Simulation summary

Compound & Symmetry & System & Functional & Adsorption energy of H on an anion [eV] \\
\hline
Sr4MnTi3O12 & Im-3m & (100) surface, on: anion & r2SCAN+U & -1.99 \\
BaV10O15 & Cmce & (210) surface & r2SCAN+U & -0.06 \\
spinel ZnFe2O4 & Fd-3m & (100) surface, on: anion & r2SCAN+U & -1.05 \\
MnAs$_2$O$_6$ & P$\bar{3}$1m, No. 162 & (10$\bar{1}$2) surface plane & r2SCAN+U & -0.39 \\
Ca$_2$VO$_4$ & P2$_1$/c, No. 14 & (10$\bar{4}$) surface plane, on: anion & r2SCAN+U & 0.00 \\
CuTaO$_3$ & C2/m, No. 12 & (110) surface plane & r2SCAN & 0.90 \\
MgZnNiTi$_3$O$_9$ & P3, No. 143 & (0001) surface plane & r2SCAN+U & 0.93 \\
MgTi3O6 & R-3 & (2-1-16) surface & r2SCAN+U & 0.20 \\